Computed values

| Formula | Space group | System | Method | Remark | Lattice thermal conductivity at 200 K [W/(m K)] | Lattice thermal conductivity at 400 K [W/(m K)] | Lattice thermal conductivity at 600 K [W/(m K)] |
|---|---|---|---|---|---|---|---|
| zinc blende indium(III) arsenide | - | B in an interstitial position (B(i)), charge +1, no free-carrier scattering, 1e20 defects/cm³ | HSE06 (partly with r2SCAN force constants) + T-matrix and Boltzmann transport | the same calculation in r2SCAN missed its lab check on dopants that give free carriers; the defect's scattering is probably a little low; from a small supercell, whose images affect the defect strongly | 16.2 | 9.33 | 6.59 |
| carbon | Fd-3m | substitutional Cr (Cr(C)), charge -1, 1 unpaired electron, no free-carrier scattering, 1e20 defects/cm³ | r2SCAN + T-matrix and Boltzmann transport | this method missed its lab check on dopants that give free carriers; leaves out scattering by the defect's spin or reorientation; rough, as its electronic state depends on the k-points | 997 | 491 | 420 |
| zinc-blende GeSi | F-43m | W on Ge's site, ordered model, charge -2, no free-carrier scattering, 1e20 defects/cm³ | HSE06 (partly with r2SCAN force constants) + T-matrix and Boltzmann transport | the same calculation in r2SCAN missed its lab check on dopants that give free carriers; from a small supercell, whose images affect the defect strongly; the real, disordered material conducts heat much less well | 59.8 | 36.1 | 27.6 |
| 3C-silicon carbide | F-43m | vanadium-on-C substitution, charge +1, 2 unpaired electrons, V relaxed off the site, like an interstitial beside a vacancy, no free-carrier scattering, 1e20 defects/cm³ | PBEsol (partly with r2SCAN force constants) + T-matrix and Boltzmann transport | the same calculation in r2SCAN missed its lab check on dopants that give free carriers; the defect's scattering is probably a little low; leaves out scattering by the defect's spin or reorientation; may not be converged in the phonon mesh; sensitive to a small gap between the defect's levels | 189 | 120 | 91.5 |
| silicon-I | - | substitutional Mn (Mn(Si)), charge +1, 2 unpaired electrons, no free-carrier scattering, 1e20 defects/cm³ | PBEsol (partly with r2SCAN force constants) + T-matrix and Boltzmann transport | the same calculation in r2SCAN missed its lab check on dopants that give free carriers; leaves out scattering by the defect's spin or reorientation; from a small supercell, whose images affect the defect strongly; sensitive to a small gap between the defect's levels | 96.0 | 51.0 | 35.6 |
| beta-gallia | C2/m | S-on-O substitution (S(O)), threefold (two octahedral Ga neighbors) O site, charge +2, S relaxed off the site, no free-carrier scattering, 1e20 defects/cm³, averaged over directions | r2SCAN + T-matrix and Boltzmann transport | this method missed its lab check on dopants that give free carriers; the defect's scattering is probably a little low | 22.1 | 11.2 | 7.64 |